AlAs0.5625Sb0.4375/InAs0.875Sb0.125 heterojunction grown on InAs(001) | HSE06+SOC | CBM of the second layer relative to the first layer -0.997 eV | VBM of the first layer relative to the second layer -0.158 eV | theoretical band gap of the first layer 1.291 eV | theoretical band gap of the second layer 0.136 eV
In0.1875Al0.8125As0.625P0.375/Cd0.3125Mg0.6875S on Ge(110) | HSE06+SOC | VBM of the first layer relative to the second layer 1.696 eV | theoretical band gap of the first layer 1.998 eV | theoretical band gap of the second layer 3.523 eV